Co (P63/mmc), free-standing 0.79 nm thick (0001) film, 4 atomic layers, with 9.6 F atoms/nm² adsorbed in an ordered layer on the top face, 300 K, current along [11-20]; RPBE on rescaled PBEsol geometries (remark: not checked against measurements; a lower magnetic state may have been missed); Sharvin conductance per width GSh/W at a Fermi-level offset of -0.2 eV 9.36 G₀/nm; Sharvin conductance per width GSh/W at a Fermi-level offset of -0.1 eV 8.90 G₀/nm; Sharvin conductance per width GSh/W at a Fermi-level offset of +0.1 eV 9.42 G₀/nm; Sharvin conductance per width GSh/W at a Fermi-level offset of +0.2 eV 9.79 G₀/nm
Ta2N (P-3m1), free-standing 0.49 nm thick (0001) film, 3 atomic layers, both faces Ta-terminated and cut 1.26 Å above the next N layer, 300 K, current along [1-100]; r2SCAN meta-GGA (remark: not checked against measurements); Sharvin conductance per width GSh/W at a Fermi-level offset of -0.2 eV 5.20 G₀/nm; Sharvin conductance per width GSh/W at a Fermi-level offset of -0.1 eV 5.64 G₀/nm; Sharvin conductance per width GSh/W at a Fermi-level offset of +0.1 eV 6.37 G₀/nm; Sharvin conductance per width GSh/W at a Fermi-level offset of +0.2 eV 6.56 G₀/nm
Ru2Al3 (I4/mmm), free-standing 0.36 nm thick (101) film, 6 atomic layers, both faces Al-terminated and cut 0.58 Å above the next Al layer, 300 K, current along [1-1-1]; PBEsol on rescaled r2SCAN geometries (remark: not checked against measurements; partly reconstructed from the ideal cut); Sharvin conductance per unit width 1.66 G₀/nm; area-specific ballistic conductance G_bal/A 0.358 ×10¹⁵ S/m²; ballistic conductance per area normalized to the bulk value 1.08; conductivity ratio σ/σ_bulk assuming equal, constant relaxation times 0.742
CuAl2 (I4/mcm), free-standing 1.12 nm thick (101) film, 18 atomic layers, both faces Al-terminated and cut 0.34 Å above the next Cu layer, with 4.3 F atoms/nm² adsorbed in an ordered layer on the top face, 300 K, current along [010]; RPBE on rescaled r2SCAN geometries (remark: not checked against measurements); Sharvin conductance per unit width 7.28 G₀/nm; area-specific ballistic conductance G_bal/A 0.492 ×10¹⁵ S/m²; ballistic conductance per area normalized to the bulk value 0.522; conductivity ratio σ/σ_bulk assuming equal, constant relaxation times 0.306
platinum dialuminide (No. 225), unsupported (100) film with a thickness of 1.08 nm, made, 7 atomic layers, both faces Al-terminated, 300 K, current along [001]; r2SCAN meta-GGA (remark: not checked against measurements); Sharvin conductance per unit width 10.4 G₀/nm; area-specific ballistic conductance G_bal/A 0.745 ×10¹⁵ S/m²; ballistic conductance per area normalized to the bulk value 0.809; conductivity ratio σ/σ_bulk assuming equal, constant relaxation times 0.647
hafnium disilicide (No. 63), unsupported (010) film with a thickness of 3.16 nm, made, 21 atomic layers, both faces Si-terminated and cut 2.10 Å above the next Hf layer, 300 K, current along [001]; PBEsol + non-self-consistent spin-orbit coupling on rescaled r2SCAN geometries (remark: not checked against measurements); Sharvin conductance per width GSh/W at a Fermi-level offset of -0.2 eV 17.4 G₀/nm; Sharvin conductance per width GSh/W at a Fermi-level offset of -0.1 eV 16.2 G₀/nm; Sharvin conductance per width GSh/W at a Fermi-level offset of +0.1 eV 15.9 G₀/nm; Sharvin conductance per width GSh/W at a Fermi-level offset of +0.2 eV 17.0 G₀/nm
tantalum arsenide (No. 109), unsupported (001) film with a thickness of 1.17 nm, made, 8 atomic layers, unlike faces with the top one Ta-terminated, with 8.4 F atoms/nm² adsorbed in an ordered layer on the top face, 300 K, current along the more conductive in-plane <100> axis; RPBE on rescaled r2SCAN geometries (remark: not checked against measurements); Sharvin conductance per unit width 5.87 G₀/nm; area-specific ballistic conductance G_bal/A 0.384 ×10¹⁵ S/m²; ballistic conductance per area normalized to the bulk value 9.49; conductivity ratio σ/σ_bulk assuming equal, constant relaxation times 7.41
titanium (No. 194), unsupported (10-11) film with a thickness of 1.11 nm, made, 10 atomic layers, both faces Ti-terminated and cut 0.37 Å above the next layer, 300 K, current along [1-210]; r2SCAN meta-GGA (remark: not checked against measurements; magnetic here, unlike the bulk, perhaps spuriously; functionals differ widely on its moments); Sharvin conductance per unit width 6.62 G₀/nm; area-specific ballistic conductance G_bal/A 0.460 ×10¹⁵ S/m²; ballistic conductance per area normalized to the bulk value 0.752; conductivity ratio σ/σ_bulk assuming equal, constant relaxation times 0.628; fraction of the ballistic conductance carried by the more conductive spin channel 50 %
elemental silver (No. 225), unsupported (111) film with a thickness of 1.19 nm, made, 5 atomic layers, with 6.9 Cl atoms/nm² adsorbed in an ordered layer on the top face, 300 K, current along [1-21]; PBEsol on rescaled r2SCAN geometries (remark: not checked against measurements; the adsorbed atoms are so close that they probably repel and overlap); Sharvin conductance per unit width 11.6 G₀/nm; area-specific ballistic conductance G_bal/A 0.767 ×10¹⁵ S/m²; ballistic conductance per area normalized to the bulk value 0.867; conductivity ratio σ/σ_bulk assuming equal, constant relaxation times 0.575; ballistic conductance ratio G/G_clean (same crystallographic direction) 0.883
Al3Ti (I4/mmm), free-standing 1.37 nm thick (112) film, D022 structure, 6 atomic layers, 300 K, current along [1-10]; r2SCAN meta-GGA (remark: not checked against measurements; magnetic here, unlike the bulk, perhaps spuriously; functionals differ widely on its moments); Sharvin conductance per unit width 5.07 G₀/nm; area-specific ballistic conductance G_bal/A 0.286 ×10¹⁵ S/m²; ballistic conductance per area normalized to the bulk value 0.580; conductivity ratio σ/σ_bulk assuming equal, constant relaxation times 0.273; majority-spin fraction of the ballistic conductance 43 %
palladium monosilicide (No. 62), unsupported (010) film with a thickness of 1.38 nm, made, 8 atomic layers, 300 K, current along [001]; r2SCAN meta-GGA (remark: not checked against measurements); Sharvin conductance per width GSh/W at a Fermi-level offset of -0.2 eV 4.81 G₀/nm; Sharvin conductance per width GSh/W at a Fermi-level offset of -0.1 eV 5.42 G₀/nm; Sharvin conductance per width GSh/W at a Fermi-level offset of +0.1 eV 6.21 G₀/nm; Sharvin conductance per width GSh/W at a Fermi-level offset of +0.2 eV 6.78 G₀/nm
Al3Zr (I4/mmm), free-standing 1.08 nm thick (001) film, D023 structure, 7 atomic layers, both faces Al-terminated and cut 2.14 Å above the next Al/Zr layer, 300 K, current along [110]; RPBE on rescaled r2SCAN geometries (remark: not checked against measurements); Sharvin conductance per unit width 7.87 G₀/nm; area-specific ballistic conductance G_bal/A 0.560 ×10¹⁵ S/m²; ballistic conductance per area normalized to the bulk value 1.33; conductivity ratio σ/σ_bulk assuming equal, constant relaxation times 1.19